r2SCAN+rVV10 with HSE06 band edges gives the hexagonal CdSe (112̄0)/orthorhombic BaZnOS (011) heterojunction a valence offset (film less substrate) of 0.04 eV and a conduction offset (film less substrate) of -1.88 eV. a dielectric-dependent hybrid with spin–orbit coupling gives the NaSbO₃–Ba₀.₅Pb₀.₅Zr₀.₂₅Ge₀.₇₅O₃ heterointerface, coherently strained to (001)-oriented LSAT a hole barrier from the first layer into the second of -1.609 eV, a theoretical first layer's gap of 3.635 eV and a theoretical second layer's gap of 3.408 eV. r²SCAN gives RhSi in contact with InP (001) an interface energy of 1.23 J/m². r2SCAN+rVV10 gives monoclinic AlGa₃N₄ (010) [wurtzite (11-20)] grown on orthorhombic MgGeN₂ (010) a work of separation of 4.19 J/m², a shortest distance across of 1.89 Å and an interface dipole of 0.63 eV.